DFT results

MnAuNiAl in Pmmm, No. 47 by PET-OMat-S (machine-learned potential) (remark: not the ground state) => lowest Γ-point phonon frequency excluding acoustic modes (imaginary reported as negative) 48.86 cm⁻¹
Eu<sub>3</sub>Bi<sub>2</sub> in R-3c, No. 167 by PBEsol => lowest Γ-point phonon frequency excluding acoustic modes (imaginary reported as negative) 30.07 cm⁻¹
Mn<sub>4</sub>Pd<sub>4</sub>Pt<sub>5</sub> in I4/m, No. 87 by PET-OMat-S (machine-learned potential) => lowest Γ-point phonon frequency excluding acoustic modes (imaginary reported as negative) 62.84 cm⁻¹
C<sub>22</sub>H<sub>8</sub>NiO<sub>6</sub>S<sub>12</sub> in P2<sub>1</sub>/c, No. 14 by MACE-MPA-0+D3(BJ) (machine-learned potential) => lowest Γ-point phonon frequency excluding acoustic modes (imaginary reported as negative) 10.79 cm⁻¹
InGaAl5As7 in R3m by PBEsol => lowest Γ-point phonon frequency excluding acoustic modes (imaginary reported as negative) 31.75 cm⁻¹
Ba<sub>2</sub>HfO<sub>4</sub> in I4/mmm, No. 139, +0.5% biaxial strain parallel to (110) by PBEsol => lowest Γ-point phonon frequency excluding acoustic modes (imaginary reported as negative) 79.37 cm⁻¹, one-third of the trace of the high-frequency dielectric tensor 4.439, static refractive index n(0) averaged over directions 2.107
Ti<sub>2</sub>FeIr<sub>2</sub>PdZn<sub>2</sub> in P-4m2, No. 115 by HSE06 => lowest Γ-point phonon frequency excluding acoustic modes (imaginary reported as negative) 108.6 cm⁻¹
InAlSb2 in R3m, +1% biaxial strain in the (0001) plane by r2SCAN => lowest Γ-point phonon frequency excluding acoustic modes (imaginary reported as negative) 42.85 cm⁻¹
Nb<sub>2</sub>Co<sub>2</sub>GaBi in I-42d, No. 122 by MACE-MPA-0 (machine-learned potential) => lowest Γ-point phonon frequency excluding acoustic modes (imaginary reported as negative) 88.56 cm⁻¹
Ge<sub>7</sub>S<sub>5</sub>SeTe in R3m, No. 160 by MACE-MPA-0 (machine-learned potential) => lowest Γ-point phonon frequency excluding acoustic modes (imaginary reported as negative) 26.90 cm⁻¹
TaRhGa in Pnma, No. 62 by PBEsol => lowest Γ-point phonon frequency excluding acoustic modes (imaginary reported as negative) 54.76 cm⁻¹
Mg3PN3 in P63/mmc by PET-OMat-S (machine-learned potential) => lowest Γ-point phonon frequency excluding acoustic modes (imaginary reported as negative) -481.2 cm⁻¹
MgHg<sub>3</sub>SSe<sub>3</sub> in P3m1, No. 156 by LDA => lowest Γ-point phonon frequency excluding acoustic modes (imaginary reported as negative) 19.32 cm⁻¹
Ba<sub>2</sub>Zn<sub>7</sub>In in P-4m2, No. 115 by PET-OMat-S (machine-learned potential) (remark: doubtful: it relaxed to a cell whose proportions differ from the given one's by over 8%) => lowest Γ-point phonon frequency excluding acoustic modes (imaginary reported as negative) 42.90 cm⁻¹
Pb<sub>2</sub>Te<sub>2</sub>Se in Cmcm, No. 63 by SevenNet-l3i5 (machine-learned potential) => lowest Γ-point phonon frequency excluding acoustic modes (imaginary reported as negative) -73.49 cm⁻¹
CrRuPd<sub>6</sub> in P4/mmm, No. 123 by PET-OMat-S (machine-learned potential) => lowest Γ-point phonon frequency excluding acoustic modes (imaginary reported as negative) 76.29 cm⁻¹
Ga<sub>2</sub>In<sub>2</sub>Te<sub>5</sub>Se in P1, No. 1 by PET-OMat-S (machine-learned potential) => lowest Γ-point phonon frequency excluding acoustic modes (imaginary reported as negative) 29.77 cm⁻¹
UBi<sub>2</sub>O<sub>6</sub> in P-3m1, No. 164, +3% biaxial strain parallel to (0001) by PBEsol => lowest Γ-point phonon frequency excluding acoustic modes (imaginary reported as negative) 62.99 cm⁻¹, one-third of the trace of the high-frequency dielectric tensor 7.816, static refractive index n(0) averaged over directions 2.796, birefringence (n<sub>e</sub> − n<sub>o</sub>) -0.078
CuGaSb in I4mm by rVV10 => lowest Γ-point phonon frequency excluding acoustic modes (imaginary reported as negative) -26.68 cm⁻¹
WRu<sub>8</sub> in I4/mmm, No. 139 by GFN1-xTB (tight binding) => lowest Γ-point phonon frequency excluding acoustic modes (imaginary reported as negative) 91.44 cm⁻¹
AgCu2ZrSe4 in I-42m by SevenNet-l3i5 (machine-learned potential) => lowest Γ-point phonon frequency excluding acoustic modes (imaginary reported as negative) 31.14 cm⁻¹
ordered GeTe<sub>0.75</sub>Se<sub>0.25</sub> in Pm-3m, No. 221 by MACE-MPA-0 (machine-learned potential) => lowest Γ-point phonon frequency excluding acoustic modes (imaginary reported as negative) -113.7 cm⁻¹
In5AsSb4 in Cmmm by PET-OMAD-S (machine-learned potential) => lowest Γ-point phonon frequency excluding acoustic modes (imaginary reported as negative) -61.81 cm⁻¹
ordered YSe<sub>0.8</sub>S<sub>0.2</sub> in I4/mmm, No. 139 by PET-OMAD-S (machine-learned potential) => lowest Γ-point phonon frequency excluding acoustic modes (imaginary reported as negative) 30.45 cm⁻¹